Calculated properties

LAK on r²SCAN geometries gives a Ga atom (neighbours O at 1.81, 1.82 and 1.83 Å; H at 1.68 Å; nearest metal Ga at 2.96 Å; 1.68 Å from the defect) at an O vacancy holding one H (charge +1; as H on metal; the missing O was bonded to 3 Ga; nearest metals Ga at 1.9 Å, Ga at 1.9 Å, Ga at 2.2 Å, Ga at 3.2 Å and Ga at 3.4 Å) in amorphous Ga2O3 (remark: such values missed their lab check; a learned potential made the glass) a quadrupole coupling C_Q of ⁷¹Ga of 19.7 MHz and a field-gradient asymmetry η of 0.54. DFT (r2SCAN) gives a Ga atom (bonded to 4 O at 1.83 to 1.89 Å) in amorphous In-Ga-Zn oxide (In:Ga:Zn = 1:4:1) (defect-free, quenched sample 7) (remark: such values missed their lab check; a learned potential made the glass) a quadrupole coupling C_Q of ⁷¹Ga of 7.4 MHz and a field-gradient asymmetry η of 0.71. LAK on r²SCAN geometries predicts that a Ga atom (bonded to 5 O; 3.46 Å from the defect) at interstitial H (charge -1; as a hydroxyl; nearest metals Ga at 2.3 Å, Ga at 2.7 Å, Ga at 2.7 Å, Ga at 2.7 Å and In at 2.8 Å) in amorphous indium gallium oxide with an atomic In:Ga ratio of 1:5 (remark: such values missed their lab check; a learned potential made the glass; metals trap two of the electrons, and in HSE06 such forms are almost never as stable as charge +1; includes a lasting rearrangement of the glass) has a quadrupole coupling C_Q of ⁷¹Ga of 25.6 MHz. DFT (r2SCAN) predicts that a Ga atom (bonded to 4 O; 3.95 Å from the defect) at an O vacancy (charge 0; the missing O was bonded to 2 In and 2 Ga; nearest metals Ga at 1.5 Å, In at 1.8 Å, In at 2.2 Å, Ga at 2.5 Å and Ga at 3.7 Å) in amorphous indium gallium oxide with an atomic In:Ga ratio of 1:2 (remark: such values missed their lab check; a learned potential made the glass; the sign means little, as η is near 1) has a quadrupole coupling C_Q of ⁷¹Ga of 24.1 MHz and a field-gradient asymmetry η of 0.99. DFT (r2SCAN) predicts that a Ga atom (bonded to 5 O; 3.59 Å from the defect) at an O vacancy (charge 0; the missing O was bonded to 3 Ga; nearest metals Ga at 1.6 Å, Ga at 1.7 Å, Ga at 2.1 Å, Zn at 2.8 Å and Ga at 3.0 Å) in amorphous gallium zinc oxide with an atomic Ga:Zn ratio of 5:1 (remark: such values missed their lab check; a learned potential made the glass) has a quadrupole coupling C_Q of ⁷¹Ga of 22.0 MHz and a field-gradient asymmetry η of 0.41. HSE06 on r²SCAN geometries predicts that a Ga atom (bonded to 4 O; 3.28 Å from the defect) at interstitial H (charge -1; as H on metal; nearest metals Zn at 1.6 Å, Zn at 1.8 Å, Ga at 2.9 Å, Zn at 3.2 Å and Zn at 3.3 Å) in amorphous gallium zinc oxide with an atomic Ga:Zn ratio of 1:1 (remark: such values missed their lab check; a learned potential made the glass; usually not the lowest form at this charge; the sign means little, as η is near 1) has a quadrupole coupling C_Q of ⁷¹Ga of 14.8 MHz. HSE06 on r²SCAN geometries predicts that a Ga atom (bonded to 5 O; 3.27 Å from the defect) at interstitial H (charge -1; as H on metal; nearest metals Ga at 1.9 Å, In at 1.9 Å, Ga at 3.0 Å, Ga at 3.2 Å and Ga at 3.3 Å) in a-In–Ga–Zn–O with cation ratio In:Ga:Zn = 2:3:1 (remark: such values missed their lab check; a learned potential made the glass; usually not the lowest form at this charge) has a quadrupole coupling C_Q of ⁷¹Ga of 9.0 MHz. DFT (r2SCAN) predicts that a Ga atom (bonded to 5 O; 3.31 Å from the defect) at an O vacancy holding one H (charge -1; as H on metal; the missing O was bonded to 3 Ga; nearest metals Ga at 1.7 Å, Ga at 1.8 Å, Ga at 2.2 Å, Zn at 2.9 Å and Ga at 3.1 Å) in amorphous Ga-Zn oxide (Ga:Zn = 2:1) (remark: such values missed their lab check; a learned potential made the glass; metals trap two of the electrons) has a quadrupole coupling C_Q of ⁷¹Ga of 10.1 MHz and a field-gradient asymmetry η of 0.89.